Simulation summary

orthorhombic Ag2BiSbSe4 (Imma), Va_Se, 8h site at (0, 0.0, 0.25)
functional: r²SCAN with HSE06 band edges
remark: further charges may be stable
(+2/0) thermodynamic transition level above the valence band edge: 0.13 eV
(+2/0) thermodynamic transition level below the conduction band edge: 0.53 eV

wurtzite AlN (P63mc), S on N's site next to a vacancy of Al
functional: DFT-HSE06
remark: S_N–v_Al can rearrange into a lower defect; v_Al can rearrange into a lower defect
binding energy E_b for (S_N–Va_Al) (q = +1) formed from S_N (q = +1) + Va_Al (q = 0) (energy released on pairing): 2.15 eV
binding energy E_b for (S_N–Va_Al) (q = 0) formed from S_N (q = +1) + Va_Al (q = -1) (energy released on pairing): 2.60 eV
binding energy E_b for (S_N–Va_Al) (q = -1) formed from S_N (q = +1) + Va_Al (q = -2) (energy released on pairing): 2.98 eV
binding energy E_b for (S_N–Va_Al) (q = -2) formed from S_N (q = +1) + Va_Al (q = -3) (energy released on pairing): 3.34 eV

β-gallia, F_O-Ca_Ga pair
functional: PBE0
(+1/0) thermodynamic transition level above the valence band edge: 0.84 eV

monoclinic Pb3ZrTi2O9 (Cm), Va_Zr, at the defect's most favorable μ limit
functional: r²SCAN with HSE06 band edges
remark: further charges may be stable
formation energy with the Fermi level at midgap: -0.06 eV